Calculated properties

r2SCAN with HSE06 band edges run on Ta2MgO6 (#60), Co atom occupying a Mg lattice site, in the growth that favours it most (remark: further charges may be stable) finished: defect formation enthalpy with the Fermi energy at midgap = 0.10 eV